According to HSE06 on r2SCAN geometries, an O atom (bonded to 2 Ga and 1 Zn at 1.87 to 2.04 Å) in a-GaZnO (Ga:Zn = 1:2) (pristine, quenched model 3) (remark: such values missed their lab check; a learned potential made the glass) has a quadrupole coupling C_Q of ¹⁷O of 4.68 MHz.
According to r²SCAN, an O atom (bonded to 3 In; 2.64 Å from the defect) at an O vacancy holding one H (charge -1; as H on metal; the missing O was bonded to 3 In; nearest metals In at 1.7 Å, In at 2.3 Å, In at 2.5 Å, In at 3.0 Å and In at 3.0 Å) in amorphous In-Zn oxide (In:Zn = 2:1) (remark: such values missed their lab check; a learned potential made the glass; the structure isn't a minimum in HSE06; it may ionize in a larger cell; metals trap two of the electrons, and in HSE06 such forms are almost never as stable as charge +1) has a quadrupole coupling C_Q of ¹⁷O of 4.95 MHz and a field-gradient asymmetry η of 0.61.
At the r²SCAN level, an O atom (bonded to 2 Ga and 1 Zn; 2.69 Å from the defect) at an O vacancy holding one H (charge -1; as H on metal; the missing O was bonded to 1 In, 1 Ga and 1 Zn; nearest metals Ga at 1.6 Å, In at 1.9 Å, Zn at 1.9 Å, Ga at 3.2 Å and In at 3.5 Å) in a-InGaZnO4 cooled at a rate of 3 × 10¹² K/s (remark: such values missed their lab check; a learned potential made the glass; metals trap two of the electrons, and in HSE06 such forms are almost never as stable as charge +1; includes a lasting rearrangement of the glass) shows a quadrupole coupling C_Q of ¹⁷O of 5.84 MHz and a field-gradient asymmetry η of 0.58.
According to HSE06 on r2SCAN geometries, an O atom (bonded to 3 Ga and 1 Zn at 1.96 to 2.01 Å) in amorphous phase of In-Ga-Zn-O with 1:4:1 cation stoichiometry (pristine, quenched model 5) (remark: such values missed their lab check; a learned potential made the glass) has a quadrupole coupling C_Q of ¹⁷O of -2.86 MHz.
According to LAK on r2SCAN geometries, an O atom (bonded to 3 In and 1 Zn; 3.05 Å from the defect) at an O vacancy with one H 2.7 Å away (charge -1; as H on metal; the missing O was bonded to 3 In; the metals nearest to the vacant site are Ga at 1.6 Å, In at 2.1 Å, In at 2.1 Å, In at 2.2 Å and In at 3.9 Å) in amorphous phase of In-Ga-Zn-O with 10:1:1 cation stoichiometry (remark: such values missed their lab check; a learned potential made the glass; it may ionize in a larger cell; metals trap two of the electrons, and in HSE06 such forms are almost never as stable as charge +1) has a quadrupole coupling C_Q of ¹⁷O of 2.05 MHz.
According to r²SCAN, an O atom (bonded to 1 In and 2 Ga at 1.85 to 2.09 Å) in amorphous In-Ga-Zn oxide (In:Ga:Zn = 1:2:1) (defect-free, quenched sample 8) (remark: such values missed their lab check; a learned potential made the glass) has a quadrupole coupling C_Q of ¹⁷O of 5.22 MHz and a field-gradient asymmetry η of 0.89.
At the r²SCAN level, an O atom (of a hydroxyl; neighbours In at 2.03 Å (which has 4 O), In at 2.17 Å (6 O); H at 0.969 Å; 0.97 Å from the defect) at interstitial H (charge +1; as a hydroxyl; nearest metals In at 2.4 Å, In at 2.4 Å, In at 3.0 Å, Ga at 3.1 Å and Ga at 3.1 Å) in amorphous In-Ga oxide (In:Ga = 2:1) (remark: such values missed their lab check; a learned potential made the glass) shows a quadrupole coupling C_Q of ¹⁷O of 7.89 MHz and a field-gradient asymmetry η of 0.61.
According to HSE06 on r2SCAN geometries, an O atom (bonded to 3 Ga; 3.47 Å from the defect) at interstitial H (charge +1; as a hydroxyl; nearest metals Ga at 2.4 Å, Ga at 2.5 Å, In at 2.7 Å, Ga at 2.9 Å and Ga at 3.0 Å) in amorphous phase of In-Ga-Zn-O with 2:3:1 cation stoichiometry (remark: such values missed their lab check; a learned potential made the glass) has a quadrupole coupling C_Q of ¹⁷O of 4.12 MHz.
At the LAK on r2SCAN geometries level, an O atom (bonded to 3 Ga; 3.08 Å from the defect) at an O vacancy (charge 0; the missing O was bonded to 3 In and 1 Ga; nearest metals In at 1.7 Å, In at 2.0 Å, Ga at 2.4 Å, In at 2.7 Å and In at 3.6 Å) in a-InGaO (In:Ga = 3:1) (remark: such values missed their lab check; a learned potential made the glass) shows a quadrupole coupling C_Q of ¹⁷O of 4.60 MHz.
At the LAK on r2SCAN geometries level, an O atom (bonded to 1 In and 2 Ga; 2.49 Å from the defect) at an O vacancy holding one H (charge -1; as H on metal; the missing O was bonded to 1 In and 3 Ga; nearest metals In at 1.5 Å, Ga at 1.7 Å, Ga at 2.1 Å, Ga at 2.7 Å and Ga at 3.0 Å) in amorphous In-Ga oxide (In:Ga = 1:1) (remark: such values missed their lab check; a learned potential made the glass; metals trap two of the electrons, and in HSE06 such forms are almost never as stable as charge +1; includes a lasting rearrangement of the glass) shows a quadrupole coupling C_Q of ¹⁷O of 6.08 MHz.
At the r²SCAN level, an O atom (bonded to 1 Ga and 2 Zn at 1.80 to 1.97 Å) in a-GaZnO (Ga:Zn = 2:1) (pristine, quenched model 7) (remark: such values missed their lab check; a learned potential made the glass) shows a quadrupole coupling C_Q of ¹⁷O of 4.25 MHz and a field-gradient asymmetry η of 0.89.
According to LAK on r2SCAN geometries, an O atom (bonded to 1 In and 3 Zn; 2.93 Å from the defect) at an O vacancy holding one H (charge +1; as H on metal; the missing O was bonded to 1 In and 2 Zn; nearest metals Zn at 1.8 Å, Zn at 1.9 Å, In at 2.4 Å, In at 3.4 Å and Zn at 3.5 Å) in a-InZnO (In:Zn = 1:1) (remark: such values missed their lab check; a learned potential made the glass) has a quadrupole coupling C_Q of ¹⁷O of -1.67 MHz.